Calculated properties

Crystal & Space group & Case & Functional & Remark & Result \\
\hline
KTeOF5 & P1 & - & r²SCAN+rVV10 & - & net magnetic moment μ 0.00 μB per atom \\
tetragonal NaAlTe$_2$ & I-42d, no. 122 & (101) face, against: water & r²SCAN+rVV10 & from the mean of two faces 0.4 eV apart; about 0.4 eV less on a face of like energy & ionization energy (IE) calculated with a semilocal XC functional 5.69 eV; semilocal electron affinity χ = E$_{vac}$ − E$_C$ 2.86 eV \\
orthorhombic Hf$_4$Nb$_4$TlSi$_8$Sb$_4$Te$_4$ & Cmmm, no. 65 & - & r²SCAN+rVV10 & - & D$_{calc}$ 7.85 g cm⁻³; E$_{hull}$ (compound itself excluded from the hull) 32 meV atom⁻¹; crystal binding energy relative to isolated atoms 5.25 eV atom⁻¹; N(E$_F$) 0.20 per eV per atom \\
orthorhombic NiTi$_{13}$Sn$_2$O$_{32}$ & Immm, no. 71 & - & r²SCAN+U & - & V/N 10.6 Å³ per atom \\